DFT results

RPBE + transition-state theory with a kT/h prefactor gives a silicon dangling bond back-bonded to one oxygen and two germanium atoms near the interface of HfO2/SiO2 on Si0.75Ge0.25(001) biaxially strained to match silicon (0.4 Å into the Si0.75Ge0.25 from interface 4, the lower (001) face of Si0.75Ge0.25 against SiO2, total charge 0, reaction: Si-H + HF → Si-F + H2) (remark: one path at one site in one model; the products have a lower arrangement; not checked against measurements) a base-10 logarithm of the reverse rate constant (s⁻¹) including zero-point energy at 125 °C of -15.7 and a base-10 logarithm of the reverse rate constant (s⁻¹) including zero-point energy at 400 °C of -3.8. r²SCAN + transition-state theory with a kT/h prefactor gives a near-interface V_O at Si(001)/SiO2, interface model 2 (5.0 Å into the amorphous SiO2 from interface 1, total charge +1, reaction: Si-H-Si → Si-Si + H on a nearby anion) (remark: one path at one site in one model; the products have a lower arrangement; not checked against measurements) a base-10 logarithm of the reverse rate constant (s⁻¹) including zero-point energy at 125 °C of -0.4 and a base-10 logarithm of the reverse rate constant (s⁻¹) including zero-point energy at 400 °C of 5.3. HSE06 + transition-state theory with a kT/h prefactor gives an O vacancy near the interface of amorphous SiO2 on amorphous InGaZnO4 (model 2) (2.3 Å into the amorphous InGaZnO4 from interface 1, total charge +1, reaction: H in the O vacancy → the vacancy + H on a nearby anion) (remark: one path at one site in one model; may include a change elsewhere in the stack; the products have a lower arrangement; the end differs between HSE06 and r2SCAN; not checked against measurements) a base-10 logarithm of the reverse rate constant (s⁻¹) including zero-point energy at 125 °C of -10.2 and a base-10 logarithm of the reverse rate constant (s⁻¹) including zero-point energy at 400 °C of -0.5.